Calculated properties

Measurements on Ti (phase not stated) find a mean surface energy of 1.7 J/m² (high temperature, printed temperature unit doubtful). We ran DFT-PBEsol on the (111) surface of Ti in Fm-3m (19.0 Å film) (remark: doubtful: it includes the strain energy of another functional's geometry) and found that its surface energy γ is 1.99 J/m2.

We ran vdW-DF-C09 on the Ge3LaRh (100) surface in I4mm (8.8 Å film) (remark: doubtful: it includes the strain energy of another functional's geometry) and found that its surface energy γ is 1.29 J/m2.

We ran DFT-PBE on the (010) surface of ScCoSi in Pnma (7.9 Å film) (remark: doubtful: it includes the strain energy of another functional's geometry) and found that its surface energy γ is 2.22 J/m2.

We ran CHGNet 0.3.0 (machine-learned potential) on the S2SeZn3 (010) surface in Imm2 (17.3 Å film) and found that its surface energy γ is 0.35 J/m2.

We ran DFT-PBE on the (010) surface of MnFeB2 in Pmc21 (12.1 Å film) (remark: doubtful: it includes the strain energy of another functional's geometry) and found that its surface energy γ is 3.06 J/m2.

We ran DFT-PBE on the (100) surface of Cs5Sr2BiSb2 in I4mm (6.0 Å film) (remark: doubtful: the cells may differ in a second way, such as a distortion that only some of them made, so their differences needn't come from the stated change) and found that its surface energy γ is 0.17 J/m2.

When the (100) surface of FeCoNi in I4mm (6.2 Å film) is calculated with DFT (LDA) (remark: doubtful: it includes the strain energy of another functional's geometry), the surface energy γ is 3.23 J/m2.

We ran DFT-PBE on the (110) surface of KNaAu2 in P4/mmm (10.7 Å film) and found that its surface energy γ is 0.22 J/m2.

We ran DFT-PBEsol on the HfSn (001) surface in P2_13 (5.6 Å film) and found that its surface energy γ is 1.22 J/m2.

We ran DFT-PBEsol on the FeNi (10-10) surface in R-3m (5.0 Å film) and found that its surface energy γ is 2.63 J/m2.

We ran DFT-PBEsol on the PbFCl-type yttrium oxychloride (100) surface (9.8 Å film) and found that its surface energy γ is 0.94 J/m2.

When the (001) surface of Co2C in Pnnm (5.7 Å film) is calculated with DFT (LDA), the surface energy γ is 3.44 J/m2.

We ran DFT-PBEsol on the zinc-blende gallium antimonide (110) surface (8.8 Å film) (remark: doubtful: it includes the strain energy of another functional's geometry) and found that its surface energy γ is 0.57 J/m2.

We ran DFT (LDA) on the MgTe2Zn (110) surface in Pmc2_1 (7.8 Å film) (remark: doubtful: it includes the strain energy of another functional's geometry) and found that its surface energy γ is 0.34 J/m2.

We ran DFT (LDA) on the NbPSe (001) surface in Immm (18.6 Å film) (remark: doubtful: it includes the strain energy of another functional's geometry) and found that its surface energy γ is 1.32 J/m2.

We ran RPBE on the CNZr2 (010) surface in C2/m (6.6 Å film) (remark: doubtful: it includes the strain energy of another functional's geometry) and found that its surface energy γ is 2.87 J/m2.

We ran DFT-PBEsol on the CHf2NZr (11-20) surface in R3m (4.9 Å film) and found that its surface energy γ is 2.82 J/m2.

We ran DFT-PBE on the monoclinic hafnium oxide (010) surface (10.4 Å film) (remark: doubtful: it includes the strain energy of another functional's geometry) and found that its surface energy γ is 2.54 J/m2.

We ran DFT-PBE on the Mo2W (11-20) surface in P-3m1 (9.0 Å film) and found that its surface energy γ is 2.97 J/m2.

We ran DFT-PBE on the IrRu (11-20) surface in R-3m (8.0 Å film) (remark: doubtful: it includes the strain energy of another functional's geometry) and found that its surface energy γ is 2.92 J/m2.

When the (11-20) surface of LiInS2 in R3m (7.5 Å film) is calculated with PBE+D3 (remark: doubtful: it includes the strain energy of another functional's geometry), the surface energy γ is 0.50 J/m2.

We ran MACE-MPA-0 (machine-learned potential) on the cuprite cuprous oxide (111) surface (10.0 Å film) and found that its surface energy γ is 0.78 J/m2.

We ran DFT (LDA) on the Ge2MoSi2Ti (110) surface in F222 (8.4 Å film) (remark: doubtful: it includes the strain energy of another functional's geometry) and found that its surface energy γ is 2.24 J/m2.

When the Pb5Se3Te2 (100) surface in C2/m (12.7 Å film) is calculated with DFT-PBEsol, the surface energy γ is 0.39 J/m2.

We ran DFT (LDA) on the CuMn2Sn (100) surface in Ama2 (4.3 Å film) (remark: doubtful: it includes the strain energy of another functional's geometry) and found that its surface energy γ is 1.43 J/m2.

When the Al3Ru2 (001) surface in I4/mmm (21.4 Å film) is calculated with DFT-PBEsol, the surface energy γ is 1.46 J/m2.

When the (110) surface of Ca3CdO4 in P4/mmm (11.9 Å film) is calculated with DFT-PBE (remark: doubtful: it includes the strain energy of another functional's geometry), the surface energy γ is 0.69 J/m2.

When the (101) surface of SrCu2S2 in I4/mmm (10.7 Å film) is calculated with DFT (LDA) (remark: doubtful: it includes the strain energy of another functional's geometry), the surface energy γ is 0.76 J/m2.

We ran DFT-PBEsol on the wurtzite aluminum phosphide (10-10) surface (13.4 Å film) and found that its surface energy γ is 0.87 J/m2.

We ran DFT-r2SCAN on the Ge2N4Sn (010) surface in P2_1/m (6.4 Å film) and found that its surface energy γ is 1.88 J/m2.

When the (001) surface of rock-salt ZrN in Fm-3m (20.5 Å film) is calculated with PET-OMat-S (machine-learned potential), the surface energy γ is 1.17 J/m2.

We ran DFT-PBE on the (001) surface of SnBi in Cmce (9.7 Å film) (remark: doubtful: it includes the strain energy of another functional's geometry) and found that its surface energy γ is 0.43 J/m2.